TiTaRh (Cmcm) was studied in DFT (r2SCAN), where its unscreened free-electron (Drude) plasma energy equals 4.36 eV, its smallest principal value of unscreened ħω_p equals 3.93 eV, its energy of the lowest plasmon mode equals 13.22 eV, its plasmonic FOM (−Re ε/Im ε) at 633 nm equals 0.03, its solar absorptivity of the opaque material equals 38 % and its daylight transmission at 10 nm thickness equals 17 %. Within DFT (r2SCAN), Ni$_4$Ca$_2$GeSb$_3$ (P-4m2) is found to have an unscreened free-electron (Drude) plasma energy of 4.59 eV, a smallest principal value of unscreened ħω_p of 3.79 eV, an energy of the lowest plasmon mode of 15.21 eV, a plasmonic FOM (−Re ε/Im ε) at 633 nm of 0.37, a solar absorptivity of the opaque material of 42 % and a daylight transmission at 10 nm thickness of 46 %. Within DFT (r2SCAN), ScTi$_2$N$_2$ (scandium titanium nitride) (Immm) is found to have an unscreened free-electron (Drude) plasma energy of 3.98 eV, a smallest principal value of unscreened ħω_p of 3.80 eV, an energy of the lowest plasmon mode of 6.16 eV, a solar absorptivity of the opaque material of 50 %, a daylight transmission at 10 nm thickness of 33 % and a hyperbolic bandwidth of 0.00 eV. Zr$_4$InGaC$_2$ (zirconium indium gallium carbide) (P-6m2) was studied in DFT (r2SCAN), where its unscreened free-electron (Drude) plasma energy equals 3.83 eV, its smallest principal value of unscreened ħω_p equals 1.54 eV, its energy of the lowest plasmon mode equals 14.72 eV, its solar absorptivity of the opaque material equals 49 %, its daylight transmission at 10 nm thickness equals 26 % and its hyperbolic bandwidth equals 0.00 eV. Within DFT (r2SCAN), Mg4Au (I4/m) is found to have an unscreened free-electron (Drude) plasma energy of 6.64 eV, an energy of the lowest plasmon mode of 10.93 eV, a plasmonic FOM (−Re ε/Im ε) at 633 nm of 1.4, a solar absorptivity of the opaque material of 17 %, a daylight transmission at 10 nm thickness of 19 % and a hyperbolic bandwidth of 0.00 eV. CaTiNi2 (P4/mmm) was studied in DFT (r2SCAN), where its unscreened free-electron (Drude) plasma energy equals 4.18 eV, its smallest principal value of unscreened ħω_p equals 3.12 eV, its energy of the lowest plasmon mode equals 12.88 eV, its solar absorptivity of the opaque material equals 42 %, its daylight transmission at 10 nm thickness equals 27 % and its hyperbolic bandwidth equals 0.00 eV. W$_2$AlGe$_3$ (tungsten aluminum germanide) (P4mm) was studied in DFT (r2SCAN), where its unscreened free-electron (Drude) plasma energy equals 3.61 eV, its smallest principal value of unscreened ħω_p equals 2.45 eV, its energy of the lowest plasmon mode equals 20.52 eV, its solar absorptivity of the opaque material equals 52 %, its daylight transmission at 10 nm thickness equals 20 % and its hyperbolic bandwidth equals 0.00 eV. TiV$_4$Mn$_5$ intermetallic (P4/mmm) was studied in DFT (r2SCAN), where its unscreened free-electron (Drude) plasma energy equals 3.85 eV, its smallest principal value of unscreened ħω_p equals 3.60 eV, its energy of the lowest plasmon mode equals 16.37 eV, its solar absorptivity of the opaque material equals 44 %, its daylight transmission at 10 nm thickness equals 25 % and its hyperbolic bandwidth equals 0.00 eV. BaYB$_{12}$ (barium yttrium boride) (P4/mmm) was studied in DFT (r2SCAN), where its unscreened free-electron (Drude) plasma energy equals 4.01 eV, its smallest principal value of unscreened ħω_p equals 3.26 eV, its energy of the lowest plasmon mode equals 1.51 eV, its transparency bandwidth above the plasmon resonance equals 0.78 eV, its solar absorptivity of the opaque material equals 59 % and its daylight transmission at 10 nm thickness equals 78 %. Within DFT (r2SCAN), La3Ni4Zn4 (Immm) is found to have an unscreened free-electron (Drude) plasma energy of 3.62 eV, a smallest principal value of unscreened ħω_p of 2.61 eV, an energy of the lowest plasmon mode of 12.50 eV, a plasmonic FOM (−Re ε/Im ε) at 633 nm of 0.32, a solar absorptivity of the opaque material of 35 % and a daylight transmission at 10 nm thickness of 22 %. PdCu$_2$Ga$_8$ intermetallic (C2/m) was studied in DFT (r2SCAN), where its unscreened free-electron (Drude) plasma energy equals 6.85 eV, its smallest principal value of unscreened ħω_p equals 5.97 eV, its energy of the lowest plasmon mode equals 14.02 eV, its plasmonic FOM (−Re ε/Im ε) at 633 nm equals 0.96, its solar absorptivity of the opaque material equals 19 % and its daylight transmission at 10 nm thickness equals 13 %. Within r²SCAN+rVV10, rock-salt SnSb (Fm-3m) is found to have an unscreened free-electron (Drude) plasma energy of 8.78 eV, an energy of the lowest plasmon mode of 4.96 eV, an onset of interband transitions of 0.61 eV, a transparency bandwidth above the plasmon resonance of 0.00 eV, a plasmonic FOM (−Re ε/Im ε) at 633 nm of 1.3 and a solar absorptivity of the opaque material of 16 %. LaNiAuGe$_2$ (lanthanum nickel gold germanide) (P4/nmm) was studied in DFT (r2SCAN), where its unscreened free-electron (Drude) plasma energy equals 4.73 eV, its smallest principal value of unscreened ħω_p equals 3.60 eV, its energy of the lowest plasmon mode equals 14.54 eV, its solar absorptivity of the opaque material equals 45 %, its daylight transmission at 10 nm thickness equals 28 % and its hyperbolic bandwidth equals 0.00 eV. Within DFT (r2SCAN), Ag$_6$ZnAl intermetallic (P4/mmm) is found to have an unscreened free-electron (Drude) plasma energy of 8.05 eV, a smallest principal value of unscreened ħω_p of 7.90 eV, a plasmonic FOM (−Re ε/Im ε) at 633 nm of 1.7, a solar absorptivity of the opaque material of 16 %, a daylight transmission at 10 nm thickness of 37 % and a hyperbolic bandwidth of 0.00 eV. Within DFT (r2SCAN), Sr$_2$Pd$_5$Ag$_5$ intermetallic (Pmmm) is found to have an unscreened free-electron (Drude) plasma energy of 4.31 eV, a smallest principal value of unscreened ħω_p of 3.77 eV, an energy of the lowest plasmon mode of 7.20 eV, a plasmonic FOM (−Re ε/Im ε) at 633 nm of 0.23, a solar absorptivity of the opaque material of 42 % and a daylight transmission at 10 nm thickness of 27 %. HfZrSi2 (Pmc21) was studied in DFT (r2SCAN), where its unscreened free-electron (Drude) plasma energy equals 2.87 eV, its energy of the lowest plasmon mode equals 18.45 eV, its solar absorptivity of the opaque material equals 45 %, its daylight transmission at 10 nm thickness equals 27 %, its hyperbolic bandwidth equals 0.00 eV and its average interband dielectric loss factor ε″ over the 800–2500 nm band equals 40. Within DFT (r2SCAN), Mg$_3$Pt$_2$Ga intermetallic (Ibam) is found to have an unscreened free-electron (Drude) plasma energy of 5.54 eV, a smallest principal value of unscreened ħω_p of 4.99 eV, an energy of the lowest plasmon mode of 13.76 eV, a plasmonic FOM (−Re ε/Im ε) at 633 nm of 0.87, a solar absorptivity of the opaque material of 27 % and a daylight transmission at 10 nm thickness of 27 %. CoCu$_7$ intermetallic (Fm-3m) was studied in DFT (r2SCAN), where its unscreened free-electron (Drude) plasma energy equals 5.21 eV, its smallest principal value of unscreened ħω_p equals 4.89 eV, its energy of the lowest plasmon mode equals 10.64 eV, its plasmonic FOM (−Re ε/Im ε) at 633 nm equals 1.2, its solar absorptivity of the opaque material equals 24 % and its daylight transmission at 10 nm thickness equals 33 %. Within DFT (r2SCAN), Mg$_2$Ni intermetallic (Fddd) is found to have an unscreened free-electron (Drude) plasma energy of 4.64 eV, a smallest principal value of unscreened ħω_p of 3.90 eV, an energy of the lowest plasmon mode of 11.69 eV, a plasmonic FOM (−Re ε/Im ε) at 633 nm of 0.14, a solar absorptivity of the opaque material of 33 % and a daylight transmission at 10 nm thickness of 22 %. ScHfCu2Al4 (Amm2) was studied in DFT (r2SCAN), where its unscreened free-electron (Drude) plasma energy equals 3.38 eV, its smallest principal value of unscreened ħω_p equals 3.01 eV, its energy of the lowest plasmon mode equals 15.61 eV, its solar absorptivity of the opaque material equals 44 %, its daylight transmission at 10 nm thickness equals 22 % and its hyperbolic bandwidth equals 0.00 eV. Within DFT (r2SCAN), Ir$_2$TaIn intermetallic (P4/mmm) is found to have an unscreened free-electron (Drude) plasma energy of 6.19 eV, a smallest principal value of unscreened ħω_p of 5.87 eV, an energy of the lowest plasmon mode of 12.45 eV, a solar absorptivity of the opaque material of 41 %, a daylight transmission at 10 nm thickness of 18 % and a hyperbolic bandwidth of 0.00 eV. MgZn2-type Re$_2$Tm was studied in DFT (r2SCAN), where its unscreened free-electron (Drude) plasma energy equals 4.20 eV, its smallest principal value of unscreened ħω_p equals 3.98 eV, its plasmonic FOM (−Re ε/Im ε) at 633 nm equals 0.24, its solar absorptivity of the opaque material equals 36 %, its daylight transmission at 10 nm thickness equals 18 % and its average interband dielectric loss factor ε″ over the 800–2500 nm band equals 53. Within DFT (r2SCAN), Hf2InC (R3m) is found to have an unscreened free-electron (Drude) plasma energy of 4.00 eV, a smallest principal value of unscreened ħω_p of 1.43 eV, an energy of the lowest plasmon mode of 15.59 eV, a solar absorptivity of the opaque material of 48 %, a daylight transmission at 10 nm thickness of 30 % and a hyperbolic bandwidth of 0.09 eV. Within DFT (r2SCAN), Sc$_2$MgPt$_2$ intermetallic (P4/mbm) is found to have an unscreened free-electron (Drude) plasma energy of 4.34 eV, a smallest principal value of unscreened ħω_p of 3.55 eV, an energy of the lowest plasmon mode of 11.51 eV, a plasmonic FOM (−Re ε/Im ε) at 633 nm of 0.66, a solar absorptivity of the opaque material of 38 % and a daylight transmission at 10 nm thickness of 36 %.